First-principles data

## trigonal SSe3W2 in #156, Br_Se defect (site 3 of 3), doped with 8.33% bromine
r2SCAN+rVV10 results
calculated largest energy gap near the Fermi level: 0.421 eV
calculated HOMO-LUMO gap: 0.000 eV

## Ge3Si3N8 in Cc, Sb substituting for Ge (site 2 of 3), 1 in 6
DFT (PBEsol) results
remark: doubtful: the moment doesn't fit the electron count, so bands are partly filled on this k-mesh
calculated largest energy gap near the Fermi level: 1.407 eV
calculated HOMO-LUMO gap: 0.000 eV

## ordered Si0.5Ge2.5N4 in Pm, Ce on the Ge site (site 3 of 5), 10% Ce
r2SCANh results
calculated largest energy gap near the Fermi level: 2.591 eV
calculated HOMO-LUMO gap: 2.591 eV

## rhombohedral O6Pb2SnTi in #160, neutral V_Pb defect (site 2 of 2), 30 atoms per supercell
revPBE results
calculated largest energy gap near the Fermi level: 2.362 eV
calculated HOMO-LUMO gap: 0.000 eV

## triclinic Ag3O4V in #2
r2SCAN+rVV10 results
calculated largest energy gap near the Fermi level: 1.105 eV
calculated HOMO-LUMO gap: 1.105 eV

## monoclinic CdCl2 in #12
vdW-DF-cx results
calculated largest energy gap near the Fermi level: 3.485 eV
calculated HOMO-LUMO gap: 3.485 eV
experiment: CdCl2 (phase not stated): band gap 6.7 eV (35 K, approximate, onset of interband transition above exciton peak, reflectance)

## CaGaGeH in P3m1, Zn substituting for Ga, 1 in 9
DFT-LDA results
remark: doubtful: the k-points may have missed a band edge, or a crossing of bands
calculated largest energy gap near the Fermi level: 0.352 eV

## MgSiO3 in R3c, neutral Si-on-Mg antisite, 40-atom cell
PBE0 results
remark: doubtful
calculated largest energy gap near the Fermi level: 4.359 eV
experiment: undoped MgSiO3 (enstatite, Pbca): band gap 8.8 eV (300 K, normal-incidence specular reflectance)

## hexagonal CCaFKO3 in #187, Na_K defect, 1 of 4 replaced
DFT (r2SCAN) results
calculated largest energy gap near the Fermi level: 5.004 eV
calculated HOMO-LUMO gap: 5.004 eV

## Lu4AlNbO10 in Cc, neutral O vacancy (site 4 of 10), 32-atom cell
hybrid DFT (HSE06) results
calculated largest energy gap near the Fermi level: 2.926 eV
calculated HOMO-LUMO gap: 1.655 eV

## rhombohedral LiNaO6Ta2 in #146, Nb_Ta defect (site 1 of 2), 1 of 8 replaced
HSE06@PBE results
calculated largest energy gap near the Fermi level: 5.156 eV
calculated HOMO-LUMO gap: 5.156 eV

## rhombohedral FPSbTl in #160
HSE06@PBE results
calculated largest energy gap near the Fermi level: 0.942 eV
calculated HOMO-LUMO gap: 0.942 eV